crystal	system	theory	remark	C_Q(¹⁷O) [MHz]	asymmetry parameter of the nuclear quadrupole interaction
a-InGaZnO4 at a low density of 5.24 g/cm³	O atom (bonded to 1 In, 1 Ga and 1 Zn; 3.28 Å from the defect) at an O vacancy holding one H (charge -1; as H on metal; the missing O was bonded to 1 In and 2 Zn; nearest metals Zn at 1.9 Å, In at 2.4 Å, Zn at 2.8 Å, Ga at 3.2 Å and Ga at 3.4 Å)	r2SCAN	such values missed their lab check; a learned potential made the glass; metals trap two of the electrons, and in HSE06 such forms are almost never as stable as charge +1	3.68	0.61